Computed values

compound, symmetry, system, method, calculated band gap [eV], expt.
TiTaRu2 intermetallic, P4/mmm, -, LAK, 0.0, -
STO (SrTiO3), P4mm, -, HSE06, 3.2, "SrTiO3 (perovskite): band gap = 3.2 eV (n-type anode, band-gap light photon energy)"
1T-titanium dibromide, -, on the lattice of TiTe2, LDA, 0.0, -
Hf2BO, R-3m, -, LDA, 0.0, -
lead zirconium hafnium oxide Pb2ZrHfO6, Fm-3m, on the lattice of Pb2ZrTiO6, HSE06, 3.5, -
B1 magnesia, -, +1.5% biaxial strain in the (111) plane, PBEsol, 4.3, unstrained MgO (Fm-3m): band gap = 7.8 eV (direct)
STeW, -, two-dimensional crystal, HSE06, 1.9, -
O2PbSeZr, P4mm, -2% biaxial strain in the (100) plane, GLLB-SC, 3.5, -